First-principles data

According to transition-state theory on rev-vdW-DF2//r2SCAN+rVV10, SiH3Cl adsorbed on methylated amorphous SiO2 (a model of SiOCH), with 2.8 Si-CH3 and 1.4 OH per nm² (1.45 nm² cell, gas at 10 Pa) (remark: not checked against measurements; one patch of a glass that a learned potential made; the slab may have a lower form) has a log10 of the equilibrium fractional coverage by the intact molecule, ignoring reactions (250 °C) of -7.8.
According to transition-state theory on rev-vdW-DF2//r2SCAN+rVV10, bis(ethylcyclopentadienyl)ruthenium adsorbed on a full inhibitor layer of butanal (bound by butanal + H* → C4H9O*; 3.0 per nm²), less one molecule per cell, on hydroxylated m-ZrO$_2$(-111) slab carrying 4.5 bridging OH per nm² (1.33 nm² cell, gas at 10 Pa) (remark: not checked against measurements; with estimated vibrations) has a log10 of the equilibrium fractional coverage by the intact molecule, ignoring reactions (250 °C) of -6.1.
At the transition-state theory on optB88-vdW//r2SCAN+rVV10 level, H2O adsorbed on a full inhibitor layer of chlorotrimethylsilane (bound by SiMe3Cl → SiC3H9* + Cl*; 2.0 per nm²) on clean (110) surface of tungsten (1.48 nm² cell, gas at 10 Pa) (remark: r2SCAN+rVV10 missed its lab check on layers' densities and losses; includes a rearrangement of the surface) shows a log10 of the equilibrium fractional coverage by the intact molecule, ignoring reactions (250 °C) of -6.8.
At the transition-state theory on r2SCAN+rVV10 level, tetrakis(ethylmethylamido)hafnium adsorbed on unpassivated a-HfO$_2$ slab without adsorbates (1.19 nm² cell, gas at 10 Pa) (remark: crowded by its periodic images; one patch of a glass that a learned potential made; the adsorbed molecule has a nearly broken bond) shows a log10 of the equilibrium fractional coverage by the intact molecule, ignoring reactions (250 °C) of 0.0.
At the transition-state theory on r2SCAN+rVV10 level, dicarbonyl(cyclopentadienyl)(ethyl)ruthenium adsorbed on clean C54-TiSi$_2$(001) (1.57 nm² cell, gas at 10 Pa) (remark: not checked against measurements; includes a rearrangement of the surface; the adsorbed molecule has a nearly broken bond; the slab has a lower form) shows a log10 of the equilibrium fractional coverage by the intact molecule, ignoring reactions (250 °C) of 0.0.
According to transition-state theory on rev-vdW-DF2//r2SCAN+rVV10, H2 adsorbed on amorphous Ta2O5 with 4.7 OH per nm², carrying the product of O-H* + MoO2Cl2 → O-MoO2Cl* + HCl (1.27 nm² cell, gas at 10 Pa) (remark: not checked against measurements; one patch of a glass that a learned potential made; the precursor's own reaction is doubtful; the reference surface relaxed to a lower form; the slab has a lower form) has a log10 of the equilibrium fractional coverage by the intact molecule, ignoring reactions (250 °C) of -7.9.
At the transition-state theory on rev-vdW-DF2//r2SCAN+rVV10 level, tetrakis(tert-butoxo)hafnium adsorbed on a full inhibitor layer of acetic acid (bound by AcOH → C2H3O2* + ½ H2; 6.7 per nm²) on clean (111) surface of copper (1.48 nm² cell, gas at 10 Pa) (remark: not checked against measurements; with estimated vibrations) shows a log10 of the equilibrium fractional coverage by the intact molecule, ignoring reactions (250 °C) of -12.3.
According to transition-state theory on HSE06-D3(BJ)//r2SCAN+rVV10, MoCl5 adsorbed on a full inhibitor layer of butanethiol (bound by BuSH + OH* → C4H9S* + H2O; 2.7 per nm²) on amorphous TiO$_2$ surface with an OH density of 4.1 nm⁻² (1.46 nm² cell, gas at 10 Pa) (remark: not checked against measurements; one patch of a glass that a learned potential made; with estimated vibrations) has a log10 of the equilibrium fractional coverage by the intact molecule, ignoring reactions (400 °C) of -1.5.
According to transition-state theory on optB88-vdW//r2SCAN+rVV10, (1-ethyl-1,4-cyclohexadiene)(ethylbenzene)ruthenium adsorbed on a full inhibitor layer of butylphosphonic acid (bound by BuPO3H2 → PC4H10O3* + ½ H2; 5.7 per nm²), less one molecule per cell, on bare Ru(0001) (1.57 nm² cell, gas at 10 Pa) (remark: not checked against measurements; the reference layer relaxed to a lower form; with estimated vibrations) has a log10 of the equilibrium fractional coverage by the intact molecule, ignoring reactions (250 °C) of -6.4.
According to transition-state theory on rev-vdW-DF2//r2SCAN+rVV10, (1,3-cyclohexadiene)(p-cymene)ruthenium adsorbed on amorphous Al2O3 with 7.2 OH per nm² (1.11 nm² cell, gas at 10 Pa) (remark: not checked against measurements; includes a surface proton's move; one patch of a glass that a learned potential made; the slab has a lower form) has a log10 of the equilibrium fractional coverage by the intact molecule, ignoring reactions (250 °C) of -5.1.
At the transition-state theory on rev-vdW-DF2//r2SCAN+rVV10 level, MoCl5 adsorbed on a full inhibitor layer of butylphosphonic acid (bound by BuPO3H2 + OH* → PC4H10O3* + H2O; 5.6 per nm²) on Cu$_2$O(100) slab with 5.6 bridge-bonded OH per nm² (native Cu oxide model) (1.43 nm² cell, gas at 10 Pa) (remark: not checked against measurements; the adsorbed precursor is ionized, so this holds only at about one per cell; with estimated vibrations) shows a log10 of the equilibrium fractional coverage by the intact molecule, ignoring reactions (400 °C) of -8.7.
According to transition-state theory on optB88-vdW//r2SCAN+rVV10, (dimethylamino)trimethylsilane adsorbed on β-Si$_3$N$_4$(0001) with 6.0 × 10¹⁴ cm⁻² OH and 6.0 × 10¹⁴ cm⁻² NH (1.50 nm² cell, gas at 10 Pa) (remark: not checked against measurements; the slab has a lower form) has a log10 of the equilibrium fractional coverage by the intact molecule, ignoring reactions (250 °C) of -3.5.
At the transition-state theory on HSE06-D3(BJ)//r2SCAN+rVV10 level, MoOCl4 adsorbed on 4H-SiC(0001), with one OH on each top Si atom (0.98 nm² cell, gas at 10 Pa) (remark: not checked against measurements; an electron probably moves on adsorption; its electronic state is in doubt; on the hexagonally stacked one of this polytype's two terraces) shows a log10 of the equilibrium fractional coverage by the intact molecule, ignoring reactions (250 °C) of -7.5.
According to transition-state theory on r2SCAN+rVV10, MoF6 adsorbed on a full inhibitor layer of bis(dimethylamino)dimethylsilane (bound by SiMe2(NMe2)2 → SiC4H12N* + C2H6N*; 1.1 per nm²) on bare TiN(100) (1.78 nm² cell, gas at 10 Pa) (remark: not checked against measurements; its electronic state is in doubt; with estimated vibrations) has a log10 of the equilibrium fractional coverage by the intact molecule, ignoring reactions (400 °C) of 0.0.
At the transition-state theory on r2SCAN+rVV10 level, triethylaluminium adsorbed on a full inhibitor layer of aniline (bound by aniline → C6H6N* + ½ H2; 2.6 per nm²) on bare Mo(110) (1.54 nm² cell, gas at 10 Pa) (remark: not checked against measurements; with estimated vibrations) shows a log10 of the equilibrium fractional coverage by the intact molecule, ignoring reactions (250 °C) of -4.1.
At the transition-state theory on HSE06-D3(BJ)//r2SCAN+rVV10 level, MoO2Cl2 adsorbed on a full inhibitor layer of butanethiol (bound by BuSH + OH* → C4H9S* + H2O; 4.1 per nm²), less one molecule per cell, on a-MoO$_3$ surface (4.1 OH nm⁻²) representing the native oxide of molybdenum (1.46 nm² cell, gas at 10 Pa) (remark: not checked against measurements; one patch of a glass that a learned potential made; with estimated vibrations) shows a log10 of the equilibrium fractional coverage by the intact molecule, ignoring reactions (400 °C) of -5.8.